Calculated properties

With TASK, we obtain for oxygen vacancy with incorporated nitrogen near the interface between amorphous SiO2 and the amorphous InGaZnO4 beneath it (depth in a-InGaZnO4 = 1.3 Å, relative to interface 1) (remark: one site in one model; a metastable level in HSE06; the passivant doesn't stay bonded at the defect; includes a wider rearrangement of the stack; the same calculation in HSE06 missed its lab check) an ε(+3/+2) − E_VBM, a-InGaZnO4 of 1.26 eV.

With HISS, we obtain for O interstitial near the amorphous Al2O3/amorphous InGaZnO4 interface (on the a-InGaZnO4 side, 1.5 Å from interface 1, bonds: 1 O at charge +2, 1 Al and 1 Ga at charge -2) (remark: one site in one model; includes a wider rearrangement of the stack; not converged with the cell's size; the same calculation in HSE06 missed its lab check) an ε(+2/+1) − E_VBM, a-InGaZnO4 of 1.26 eV.